Computed values

1. SiO2 in the amorphous state, one NO molecule, at one cell's lowest site, centred 3.02 Å from the nearest atom of the undisturbed glass, closest contact N to O 2.86 Å, at rest: r2SCAN+rVV10 (remark: a learned potential made the glass; the search can miss sites where the gas takes an electron or reacts) highest harmonic frequency from the guest-only partial Hessian 1970 cm⁻¹, 2nd highest harmonic eigenfrequency of the guest with the glass immobilised 160 cm⁻¹, 3rd highest harmonic frequency from the guest-only partial Hessian 110 cm⁻¹, 4th highest harmonic frequency of the guest (host atoms fixed) 90 cm⁻¹, 5th highest harmonic frequency of the guest (host atoms fixed) 60 cm⁻¹, 6th highest harmonic frequency of the guest (host atoms fixed) 50 cm⁻¹